DFT results

Within DFT (PBE), a N_C center in CNb₂S MAX phase (P6₃/mmc) (1 in 8) (remark: doubtful: it includes the strain energy of another functional's geometry) is found to have an energy of substitution of -0.2 eV.
Within r2SCAN+SOC, a Cd_Zn center in Al₄NiZn (I422) (1 in 4) (remark: doubtful: it includes the strain energy of another functional's geometry) is found to have an energy of substitution of 1.5 eV.
A Bi_Mg center in ordered Mg₀.₅Cd₀.₅Te (P3m1) (1 in 9) was studied in DFT (PBEsol) (remark: doubtful), where its energy of substitution equals 2.8 eV.
A Sn_Sb center in aluminum antimonide (AlSb) (F4̄3m) (1 in 16) was studied in DFT (PBE) (remark: doubtful: it includes the strain energy of another functional's geometry), where its energy of substitution equals 1.1 eV.
An In_Sn center (site 1 of 2) in ordered SnSi₁.₅Ge₀.₅N₄ (Pm) (1 in 4) was studied in PET-OMat-S (machine-learned potential), where its energy of substitution equals 1.1 eV.
Within PET-OMat-S (machine-learned potential), V substituting for Mo in C15 ZrMo2 (Fd-3m) (1 in 16) is found to have an energy of substitution of 0.0 eV.
Within r2SCAN meta-GGA, a Pt_Ir center in A15 IrTi₃ (Pm3̄n) (1 in 8) is found to have an energy of substitution of -0.3 eV.
An Y_Lu center in CoLuMnSi₂ (I4̄m2) (1 in 5) was studied in r2SCAN meta-GGA (remark: doubtful: it includes the strain energy of another functional's geometry), where its energy of substitution equals -0.1 eV.
Li substituting for Zn (site 2 of 2) in Zn3P2S8 (P-4n2) (1 in 6) was studied in DFT (PBE), where its energy of substitution equals 0.0 eV.
Within PBE+D3(BJ), P substituting for Se in TaWS3Se (P3m1) (1 in 4) is found to have an energy of substitution of 1.3 eV.
A Hf_Ti center (site 2 of 2) in Si₈Ti₃V (C222) (1 in 6) was studied in DFT (PBEsol), where its energy of substitution equals 0.4 eV.
Within PBE+D3(BJ), Cl substituting for Te (site 1 of 4) in TiPd2Te4Se2 (P3m1) (1 in 16) is found to have an energy of substitution of -0.7 eV.
Within r2SCAN meta-GGA, an Al_Si center (next to 2 Si, 3 Ti and 4 Zr) in ordered Zr₀.₅Ti₀.₅Si (Pmc2₁) (1 in 16) is found to have an energy of substitution of 0.8 eV.
Within MACE-MPA-0 (machine-learned potential), Sn substituting for Hf in HfN (Fm-3m) (1 in 16) is found to have an energy of substitution of 6.4 eV.
Within rev-vdW-DF2, a P_Se center in MoSeTe (P3̄m1) (1 in 8) is found to have an energy of substitution of 1.0 eV.
Within r2SCAN meta-GGA, a Te_Sb center (site 1 of 7) in Al₃Ga₄Sb₇ (Cm) (1 in 21) (remark: doubtful) is found to have an energy of substitution of 0.4 eV.